First-principles data

ZrSnTeS3, sheet / BEEF-vdW (remark: doubtful) / work function: 5.8 eV
NiAu5, (100) film, thickness ≈ 13 Å, indexed as {100} in the underlying tetragonal cell, Ag substituted for the outermost Au / HSE06 hybrid DFT (remark: doubtful) / work function: 4.3 eV
Bi2Si3O9 (#176), Se-for-Bi substitution (Se_Bi), 1 out of 4 / optB88-vdW (remark: doubtful: it includes the strain energy of another functional's geometry) / ΔE_sub: 5.1 eV
Rh3CuZn2, (010) film, ≈13-Å-thick layer, film plane {110} in the underlying cubic frame, outermost Cu exchanged for Ag / DFT (PBEsol) / calculated E_gap: 0.0 eV
HfGeO4 (#141) / mBEEF / CBM effective mass: 0.48 m_0
HfTaAl4 (#216), Sc-for-Hf substitution (Sc_Hf), 1 out of 4 / r2SCAN meta-GGA / electronic density of states near the Fermi level (within about 0.4 eV): 0.391 states/eV per atom
Sc2ZnAl (P4/mmm) / DFT (PBEsol) (remark: without LO-TO splitting) / highest phonon wavenumber at q = 0 (without LO–TO splitting): 279 cm⁻¹
TaRh3 (P63/mmc), (0001) surface, 19.9 Å film / HSE06 hybrid DFT / electronic density of states near the Fermi level (within about 0.2 eV): 0.498 states/eV per atom
V2Ni8AlGa (#2) / PET-OMat-S (machine-learned potential) / transverse sound velocity vt of the polycrystalline aggregate: 2.925 km/s / ΘD (elastic): 432.3 K
MnRuCoGa (#216), neutral Co-on-Mn antisite defect (Co_Mn), 32-atom supercell, referenced to the pure elements / BEEF-vdW (remark: doubtful: it includes the strain energy of another functional's geometry) / defect formation energy: 0.8 eV
LiBaP (#194), (11-20) slab, 9.0 Å thin film / r2SCAN meta-GGA / CBM depth below vacuum: 1.8 eV
La2IrAg (R-3m) / DFT (PBEsol) / min. optical phonon freq. at Γ (imag. as negative): 70.35 cm⁻¹
Zr2TiFe2Cu (#139) / PET-OMat-S (machine-learned potential) / transverse sound velocity vt of the polycrystalline aggregate: 2.331 km/s / ΘD (elastic): 313.4 K
Y3Cu2Ga9 (#12), Ge-for-Ga substitution (Ge_Ga) (6-fold site), 1 out of 18 / HSE06 hybrid DFT / electronic density of states near the Fermi level (within about 0.4 eV): 0.265 states/eV per atom
Y5Cu4Al (#123), (110) slab, 9.7 Å thin film / DFT (PBEsol) / work function: 3.3 eV
V12Mo2SiGe (#202) / HSE06 hybrid DFT / electronic density of states near the Fermi level (within about 0.4 eV): 0.597 states/eV per atom
HfZr3CN3 (#221), neutral N-on-C antisite defect (N_C), 32-atom supercell, referenced to the pure elements / PET-OMAD-S (machine-learned potential) / defect formation energy: -1.8 eV
K2Ag2GeS4 (#70), (001) slab, 20.7 Å thin film / DFT (PBEsol) / surface energy σ: 0.2 J/m^2
MnGa4 (#166), W-for-Mn substitution (W_Mn), 1 out of 6 / MACE-MPA-0 (machine-learned potential) / ΔE_sub: 1.6 eV
Ni8Cu2Au (#12) / r2SCAN meta-GGA / magnetic moment per atom: 0.5 μB per atom
Y3AgCu2 (#123) / MACE-MPA-0 (machine-learned potential) / single-crystal elastic constant C44: 36.85 GPa / Voigt-Reuss-Hill Poisson ratio ν_VRH: 0.291 / longitudinal wave velocity of the polycrystalline aggregate: 4.245 km/s / transverse sound velocity vt of the polycrystalline aggregate: 2.306 km/s / ΘD (elastic): 271.9 K
Pd9Au2Zn (#123) / r2SCAN meta-GGA / unit-cell edge length a: 3.932 Å / c-axis length: 11.79 Å
CaCuAs (#157), Co-for-Cu substitution (Co_Cu), 1 out of 9 / PBEsol+SOC / total magnetic moment per cell: 1.995 Bohr magnetons / largest atomic spin magnetic moment: 1.563 Bohr magnetons / largest magnitude of the atomic orbital moment μL: 0.184 Bohr magnetons
TiAu8 (#139), neutral vacant Au site (Va_Au) (next to 10 Au and 2 Ti), 27-atom supercell / DFT (PBEsol) / electronic density of states near the Fermi level (within about 0.4 eV): 0.712 states/eV per atom